Computed values

| Formula | Space group | Case | Method | Result |
|---|---|---|---|---|
| Mg2Sb2Sr | P-3m1 | C-on-Sb substitution (C_Sb), in the growth limit that most favours this defect | r2SCAN+rVV10 with HSE06 band edges | formation energy with the Fermi level at midgap 2.34 eV |
| NaNbO2F2 | P21/c | (001) surface, ending in O over NaF | r2SCAN | E_surf 0.65 J m⁻² |